Simulation summary

## 1.5 µm of Al3InAs4, doped to 2e15 cm⁻³
PBEsol results
energy above the binaries: 8.6 meV per atom

## 20 µm of 3C-BP, doped to 5e15 cm⁻³
PBEsol results
energy above the binaries: 0.0 meV per atom

## In4As3Sb structure under an imposed strain of −1%
PBEsol results
energy above the binaries: 17.6 meV per atom

## Ga4As3Sb
PBEsol results
energy above the binaries: 25.4 meV per atom

## InP with a thickness of 1.15 µm and a doping concentration of 1 × 10¹⁵ cm⁻³
PBEsol results
energy above the binaries: 0.0 meV per atom

## AlGa3P4 with a thickness of 2.5 µm and a doping concentration of 8 × 10¹⁵ cm⁻³
PBEsol results
energy above the binaries: 3.1 meV per atom

## 20 µm of 3C-BN, doped to 2e15 cm⁻³
PBEsol results
energy above the binaries: 0.0 meV per atom

## Ga4AsP3 with a thickness of 0.5 µm and a doping concentration of 1 × 10¹⁵ cm⁻³
PBEsol results
energy above the binaries: 6.5 meV per atom

## 10-µm-thick wurtzite AlGa3N4 drift layer doped at 7×10¹⁵ cm⁻³
PBEsol results
energy above the binaries: 4.1 meV per atom

## GaIn3As4 structure under an imposed strain of +1.1%
PBEsol results
energy above the binaries: 13.2 meV per atom

## In2AsP with a thickness of 1 µm and a doping concentration of 1 × 10¹⁵ cm⁻³
PBEsol results
energy above the binaries: 5.9 meV per atom

## Al3GaP4 with a thickness of 0.8 µm and a doping concentration of 1 × 10¹⁵ cm⁻³
PBEsol results
energy above the binaries: 3.1 meV per atom